DFT results

- amorphous InGaZnO4 (cooled at 270 K/ps), O atom (bonded to 1 In, 1 Ga and 1 Zn; 3.73 Å from the defect) at interstitial H (charge +1; as a hydroxyl; nearest metals Ga at 2.4 Å, In at 2.6 Å, In at 2.8 Å, Zn at 2.9 Å and Ga at 3.1 Å): LAK on r2SCAN geometries (remark: such values missed their lab check; a learned potential made the glass) C_Q(¹⁷O) -3.41 MHz